DFT results

Task: estimate the revPBE+D3 result for Ba2YCu4O8 in Cmmm.
Answer: spin moment of Cu 0.00 μB

Q: What does PBEsol give for Lu5Sn3 in P63/mcm?
A: The volume is 25.5 Å³ per atom.

Q: What does r2SCAN0 give for Ag6Mo10O33 in P-1?
A: The lattice constant a is 7.491 Å, the lattice constant b is 8.245 Å, the lattice constant c is 11.275 Å, the cell angle α is 83.03 degrees, the cell angle β is 77.04 degrees and the cell angle γ is 74.00 degrees.

Q: What does r2SCAN+D4 give for rock-salt LaSe in Fm-3m?
A: The formation energy is -2.27 eV per atom.
When it is measured, the formation enthalpy is -398.5 kJ/mol (298 K).